Relaxed structures from a DFT study of the ligand transfer F* + B(NMe2)3 → NMe2* + BF(NMe2)2, which hands NMe2 to a top La atom (originally bonded to 9 F) on LaF3(0001)

They can include metastable forms and reference structures, such as a clean host or a free molecule. Learned potentials proposed many of the starting structures, and made any amorphous part.

A slab (BC6F81H18La27N3), relaxed in r2SCAN+rVV10 with the first 24 atoms held:
136
Lattice="12.3864 0 0 6.1932 10.727 0 0 0 27.5" pbc="T T F"
F 9.851 0.834 6.003
F 6.738 0.966 6.004
F 1.99 1.778 6.003
F 3.66 4.408 6.004
F 12.938 4.535 6
F 8.18 5.353 6.004
F 9.845 7.982 6
F 6.738 8.114 6.003
F 14.376 8.937 6
F 10.323 3.577 6.57
F 16.513 7.152 6.57
F 10.322 10.725 6.57
F 0 0 7.025
F 6.193 3.575 7.03
F 12.386 7.151 7.018
La 8.314 2.275 7.205
La 4.007 2.389 7.205
La 12.455 2.486 7.204
La 14.505 5.848 7.205
La 10.198 5.968 7.205
La 6.259 6.062 7.205
La 8.312 9.424 7.204
La 16.392 9.543 7.204
La 12.455 9.638 7.205
F 8.258 0.001 8.015
F 2.066 3.574 8.013
F 8.256 7.151 8.01
F 2.277 0.899 8.42
F 5.832 1.151 8.41
F 10.469 1.523 8.41
F 8.472 4.478 8.411
F 12.031 4.733 8.418
F 4.274 5.098 8.421
F 14.66 8.052 8.407
F 5.835 8.303 8.411
F 10.467 8.669 8.408
F 8.102 2.149 9.601
F 12.673 2.372 9.61
F 3.998 2.637 9.611
F 14.298 5.719 9.61
F 6.483 5.952 9.608
F 10.182 6.213 9.607
F 8.107 9.286 9.607
F 12.667 9.52 9.601
F 16.387 9.786 9.602
F 4.124 0.003 10.369
F 10.329 3.577 10.369
F 4.125 7.146 10.37
La 6.182 1.15 10.833
La 10.29 1.221 10.834
La 8.303 4.784 10.833
La 6.185 8.294 10.833
La 10.283 8.373 10.833
La 14.49 8.356 10.833
La 2.106 1.213 10.853
F 6.193 3.58 10.918
La 12.386 4.72 10.852
La 4.089 4.793 10.854
F 12.382 7.148 10.912
F 6.197 10.724 10.915
F 8.258 0 11.278
F 2.064 3.575 11.3
F 8.257 7.151 11.298
F 8.452 2.602 12.05
F 12.102 9.59 12.05
F 4.214 2.122 12.07
F 12.118 2.439 12.069
F 10.417 5.681 12.062
F 5.902 6.019 12.063
F 14.63 6.163 12.07
F 16.608 9.26 12.052
F 8.454 9.756 12.063
F 10.218 0.898 13.245
F 6.504 1.243 13.238
F 14.251 8.582 13.243
F 1.883 1.447 13.299
F 3.992 4.481 13.295
F 12.697 4.795 13.299
F 8.064 5.025 13.259
F 10.2 8.047 13.263
F 6.511 8.386 13.263
F 10.311 3.565 13.661
F 16.512 7.162 13.663
F 10.336 10.725 13.663
La 12.316 9.601 14.45
La 4.096 2.263 14.492
La 8.347 2.411 14.451
La 12.293 2.472 14.49
La 10.271 5.832 14.461
La 14.573 5.992 14.49
La 6.112 6.067 14.466
La 16.494 9.438 14.45
La 8.393 9.556 14.464
F 0.019 0.009 14.776
F 6.174 3.588 14.768
F 12.384 7.129 14.773
F 8.259 7.153 15.035
F 14.452 10.725 14.976
F 14.449 3.575 15.061
F 5.722 0.904 15.642
F 10.303 1.758 15.649
F 14.945 8.073 15.648
F 2.637 0.798 15.705
F 8.729 4.426 15.674
F 11.755 4.468 15.704
F 4.187 5.454 15.703
F 5.657 8.097 15.678
F 10.381 8.936 15.679
H 1.141 1.418 17.265
H 11.806 1.946 17.265
H 4.776 2.081 17.264
H 4.375 3.837 17.267
H 13.056 5.434 17.27
H 14.382 6.653 17.27
C 12.713 1.814 17.873
C 4.437 2.931 17.873
C 13.81 5.937 17.878
H 3.225 0.522 18.359
H 11.231 4.067 18.366
H 4.108 6.091 18.388
N 3.159 2.634 18.469
N 13.096 3.071 18.468
B 2.06 3.559 18.476
N 14.7 4.972 18.475
H 12.448 1.046 18.616
H 5.235 3.084 18.617
H 13.281 6.554 18.621
C 3.121 1.331 19.094
C 11.988 3.754 19.098
C 3.456 5.586 19.114
H 2.185 1.198 19.632
H 12.343 4.633 19.633
H 4.037 4.836 19.646
H 3.941 1.228 19.817
H 11.493 3.096 19.824
H 15.516 6.339 19.845

A slab (BC6F81H18La27N3), relaxed in r2SCAN+rVV10 with the first 24 atoms held:
136
Lattice="12.3864 0 0 6.1932 10.727 0 0 0 27.5" pbc="T T F"
F 9.851 0.834 6.003
F 6.738 0.966 6.004
F 1.99 1.778 6.003
F 3.66 4.408 6.004
F 12.938 4.535 6
F 8.18 5.353 6.004
F 9.845 7.982 6
F 6.738 8.114 6.003
F 14.376 8.937 6
F 10.323 3.577 6.57
F 16.513 7.152 6.57
F 10.322 10.725 6.57
F 0 0 7.025
F 6.193 3.575 7.03
F 12.386 7.151 7.018
La 8.314 2.275 7.205
La 4.007 2.389 7.205
La 12.455 2.486 7.204
La 14.505 5.848 7.205
La 10.198 5.968 7.205
La 6.259 6.062 7.205
La 8.312 9.424 7.204
La 16.392 9.543 7.204
La 12.455 9.638 7.205
F 8.257 0 8.011
F 2.065 3.576 8.011
F 8.257 7.151 8.011
F 2.271 0.899 8.409
F 5.834 1.154 8.413
F 10.471 1.516 8.411
F 8.467 4.476 8.414
F 12.031 4.735 8.41
F 4.275 5.097 8.415
F 14.657 8.052 8.411
F 5.835 8.309 8.412
F 10.47 8.668 8.409
F 8.117 2.132 9.606
F 12.669 2.385 9.608
F 3.984 2.629 9.605
F 14.304 5.721 9.61
F 6.477 5.963 9.607
F 10.186 6.207 9.61
F 8.115 9.29 9.608
F 12.668 9.528 9.61
F 16.373 9.777 9.609
F 4.129 0.002 10.377
F 10.319 3.575 10.37
F 4.13 7.149 10.38
La 6.192 1.144 10.837
La 2.106 1.214 10.835
La 10.279 1.218 10.836
La 12.378 4.719 10.838
La 4.09 4.79 10.839
La 8.298 4.789 10.839
La 6.189 8.297 10.836
La 10.282 8.372 10.836
La 14.493 8.358 10.837
F 12.384 0.001 10.871
F 6.194 3.575 10.858
F 12.384 7.15 10.892
F 14.449 3.58 11.275
F 8.257 7.151 11.276
F 14.449 10.72 11.278
F 4.26 2.123 12.067
F 12.079 2.416 12.071
F 8.427 2.627 12.065
F 10.437 5.675 12.071
F 5.903 5.977 12.068
F 14.628 6.197 12.072
F 16.637 9.264 12.072
F 12.086 9.565 12.072
F 8.424 9.782 12.072
F 1.905 1.552 13.236
F 10.115 8.029 13.249
F 10.103 0.888 13.257
F 6.56 1.17 13.253
F 3.939 4.474 13.272
F 12.739 4.753 13.269
F 8.095 5.075 13.272
F 6.56 8.306 13.257
F 14.286 8.65 13.271
F 4.116 0 13.699
F 10.324 3.568 13.687
F 4.133 7.157 13.68
La 4.067 2.282 14.473
La 8.378 2.391 14.471
La 12.327 2.484 14.475
La 10.271 5.843 14.474
La 14.575 5.979 14.474
La 6.12 6.058 14.472
La 16.458 9.432 14.476
La 8.364 9.526 14.479
La 12.316 9.633 14.475
F 18.571 10.725 14.627
F 6.193 3.579 14.677
F 12.388 7.146 14.68
F 14.45 3.592 15.114
F 8.254 7.13 15.117
F 14.448 10.725 15.115
F 2.464 0.863 15.631
F 5.668 0.976 15.644
F 10.386 8.884 15.641
F 10.402 1.753 15.673
F 8.741 4.397 15.688
F 11.837 4.528 15.688
F 4.2 5.371 15.689
F 14.936 7.987 15.691
F 5.664 8.129 15.673
H 4.807 2.886 17.21
H 12.5 8.656 17.169
H 7.467 9.862 17.203
H 3.187 2.15 17.437
H 8.906 8.807 17.4
H 12.688 10.427 17.393
C 4.109 2.436 17.941
C 8.206 9.458 17.922
C 12.477 9.486 17.9
H 6.747 1.836 18.312
H 10.653 7.505 18.308
H 1.202 1.285 18.408
B 10.337 10.696 18.542
N 4.715 1.29 18.568
H 7.622 8.844 18.622
H 13.299 9.279 18.598
N 11.193 9.539 18.551
N 8.906 10.534 18.572
H 3.879 3.239 18.655
C 6.022 1.589 19.105
C 10.804 8.26 19.096
C 1.812 0.767 19.164
H 6.405 0.742 19.671
H 2.369 1.513 19.728
H 9.883 8.354 19.667
H 5.973 2.455 19.777
H 11.584 7.875 19.765
H 1.116 0.268 19.851

A slab (C2F80H6La27N), relaxed in r2SCAN+rVV10 with the first 24 atoms held:
116
Lattice="12.3864 0 0 6.1932 10.727 0 0 0 27.5" pbc="T T F"
F 9.851 0.834 6.003
F 6.738 0.966 6.004
F 1.99 1.778 6.003
F 3.66 4.408 6.004
F 12.938 4.535 6
F 8.18 5.353 6.004
F 9.845 7.982 6
F 6.738 8.114 6.003
F 14.376 8.937 6
F 10.323 3.577 6.57
F 16.513 7.152 6.57
F 10.322 10.725 6.57
F 0 0 7.025
F 6.193 3.575 7.03
F 12.386 7.151 7.018
La 8.314 2.275 7.205
La 4.007 2.389 7.205
La 12.455 2.486 7.204
La 14.505 5.848 7.205
La 10.198 5.968 7.205
La 6.259 6.062 7.205
La 8.312 9.424 7.204
La 16.392 9.543 7.204
La 12.455 9.638 7.205
F 8.26 0 8.034
F 2.066 3.576 8.039
F 8.255 7.15 8.043
F 2.295 0.933 8.419
F 5.847 1.12 8.41
F 10.436 1.53 8.416
F 8.501 4.492 8.408
F 12.041 4.695 8.398
F 4.241 5.102 8.39
F 14.676 8.088 8.404
F 5.839 8.275 8.39
F 10.445 8.673 8.39
F 8.057 2.207 9.622
F 12.623 2.279 9.617
F 4.112 2.645 9.619
F 6.43 5.846 9.59
F 14.242 5.808 9.599
F 10.29 6.212 9.591
F 8.042 9.37 9.586
F 12.633 9.463 9.628
F 16.478 9.803 9.617
F 4.112 0.003 10.311
F 4.131 7.157 10.292
F 10.336 3.569 10.35
La 12.365 4.74 10.826
La 4.139 4.813 10.809
La 8.293 4.75 10.832
La 6.163 8.318 10.798
La 14.496 8.332 10.834
La 10.312 8.376 10.803
La 2.098 1.196 10.869
La 6.149 1.165 10.859
La 10.329 1.232 10.859
F 12.389 7.175 11.022
F 2.088 3.592 11.144
F 6.207 3.562 11.061
F 6.194 10.718 11.092
F 8.252 7.155 11.164
F 14.448 10.722 11.246
F 10.225 5.653 12.047
F 5.97 6.18 12.034
F 8.561 9.637 12.034
F 4.069 1.993 12.118
F 8.596 2.516 12.084
F 12.214 2.578 12.11
F 14.794 6.101 12.065
F 16.483 9.179 12.076
F 12.03 9.764 12.105
F 12.507 5.398 13.123
F 4.539 4.39 13.15
F 10.388 8.066 13.233
F 6.37 8.579 13.225
F 10.451 0.858 13.299
F 1.656 1.031 13.314
F 6.44 1.402 13.321
F 7.915 4.746 13.265
F 14.108 8.432 13.28
F 10.455 3.588 13.747
F 4.104 7.081 13.745
F 3.991 0.075 13.947
F 14.433 3.674 14.099
La 6.061 5.9 14.432
La 10.421 5.883 14.447
La 8.28 9.462 14.388
La 8.453 2.474 14.481
La 14.412 6.079 14.467
La 16.538 9.372 14.479
La 12.233 9.663 14.491
La 12.418 2.328 14.572
La 4.164 2.436 14.573
F 8.229 7.069 14.66
F 14.47 10.725 14.852
F 6.306 3.56 15.136
F 12.373 7.292 15.083
F 6.209 10.613 15.099
F 12.226 4.618 15.52
F 3.968 5.022 15.55
F 10.364 1.803 15.739
F 8.937 4.515 15.689
F 5.736 7.919 15.654
F 15.039 8.045 15.728
F 10.206 8.794 15.655
F 5.634 0.854 15.789
N 2.317 1.848 16.172
H 9.483 10.705 16.419
H 14.096 3.808 16.676
C 2.521 0.599 16.891
H 1.595 0.002 17.023
C 1.716 2.8 17.09
H 13.049 2.559 17.363
H 2.907 0.76 17.909
H 2.249 2.85 18.051

A slab (BC6F81H18La27N3), relaxed in r2SCAN+rVV10 with the first 24 atoms held:
136
Lattice="12.3864 0 0 6.1932 10.727 0 0 0 27.5" pbc="T T F"
F 9.851 0.834 6.003
F 6.738 0.966 6.004
F 1.99 1.778 6.003
F 3.66 4.408 6.004
F 12.938 4.535 6
F 8.18 5.353 6.004
F 9.845 7.982 6
F 6.738 8.114 6.003
F 14.376 8.937 6
F 10.323 3.577 6.57
F 16.513 7.152 6.57
F 10.322 10.725 6.57
F 0 0 7.025
F 6.193 3.575 7.03
F 12.386 7.151 7.018
La 8.314 2.275 7.205
La 4.007 2.389 7.205
La 12.455 2.486 7.204
La 14.505 5.848 7.205
La 10.198 5.968 7.205
La 6.259 6.062 7.205
La 8.312 9.424 7.204
La 16.392 9.543 7.204
La 12.455 9.638 7.205
F 14.449 3.583 8.005
F 8.264 7.149 8.005
F 14.445 10.722 8.005
F 2.251 0.897 8.403
F 5.831 1.154 8.427
F 10.484 1.501 8.403
F 8.471 4.472 8.427
F 12.025 4.733 8.41
F 4.277 5.1 8.427
F 14.661 8.047 8.41
F 5.844 8.329 8.403
F 10.473 8.673 8.41
F 8.161 2.091 9.599
F 12.661 2.423 9.608
F 3.924 2.613 9.599
F 14.286 5.746 9.618
F 6.494 6.022 9.599
F 10.22 6.208 9.618
F 8.154 9.277 9.608
F 12.653 9.499 9.618
F 16.343 9.753 9.608
F 4.125 0.028 10.42
F 10.299 3.559 10.42
F 4.154 7.14 10.419
F 6.193 3.576 10.622
F 0 0 10.713
La 2.088 1.231 10.821
La 6.209 1.163 10.848
La 10.276 1.192 10.821
La 12.36 4.721 10.838
La 4.096 4.768 10.848
La 8.274 4.796 10.848
La 6.215 8.303 10.821
La 14.504 8.344 10.838
La 10.295 8.389 10.838
F 12.387 7.151 10.973
F 14.434 3.609 11.255
F 8.294 7.149 11.255
F 14.431 10.696 11.255
F 4.347 2.239 12.062
F 12.095 2.348 12.08
F 8.273 2.645 12.062
F 10.423 5.649 12.084
F 5.958 5.843 12.061
F 14.67 6.203 12.084
F 16.691 9.301 12.08
F 12.066 9.603 12.084
F 8.372 9.805 12.08
F 9.857 0.864 13.172
F 2.013 1.758 13.172
F 6.709 8.104 13.172
F 6.484 1.172 13.323
F 3.966 4.526 13.323
F 12.719 4.784 13.292
F 8.129 5.03 13.323
F 10.17 8.048 13.293
F 14.27 8.622 13.292
F 4.013 0.028 13.706
F 10.355 3.462 13.706
F 4.211 7.238 13.706
F 0 0 14.078
La 4.056 2.302 14.475
La 8.365 2.362 14.475
La 12.442 2.444 14.483
La 10.327 5.763 14.47
La 6.158 6.063 14.475
La 14.618 6.063 14.47
La 8.282 9.457 14.483
La 12.214 9.628 14.47
La 16.435 9.553 14.483
F 6.193 3.576 14.725
F 12.386 7.152 14.795
F 14.498 3.679 15.136
F 8.322 7.06 15.136
F 14.339 10.717 15.136
F 2.124 0.907 15.549
F 10.539 1.387 15.549
F 5.915 8.435 15.549
F 5.495 0.897 15.718
F 8.862 4.311 15.718
F 11.822 4.422 15.726
F 4.221 5.521 15.718
F 15.031 8.029 15.727
F 10.303 9.004 15.727
H 7.192 1.475 17.203
H 3.552 1.984 17.193
H 8.892 2.085 17.194
H 3.874 3.761 17.2
H 7.513 5.493 17.201
H 6.136 6.661 17.191
C 7.993 1.906 17.807
C 3.846 2.852 17.805
C 6.739 5.972 17.804
H 5.143 0.501 18.315
H 9.382 4.205 18.311
H 4.054 6.024 18.307
N 5.127 2.614 18.416
N 7.56 3.137 18.416
B 6.192 3.577 18.418
N 5.89 4.982 18.414
H 8.302 1.144 18.538
H 3.03 2.967 18.535
H 7.246 6.621 18.535
C 5.215 1.316 19.048
C 8.641 3.862 19.045
C 4.721 5.556 19.042
H 6.155 1.222 19.588
H 8.252 4.725 19.583
H 4.169 4.789 19.582
H 4.398 1.184 19.77
H 9.163 3.222 19.769
H 5.014 6.33 19.764
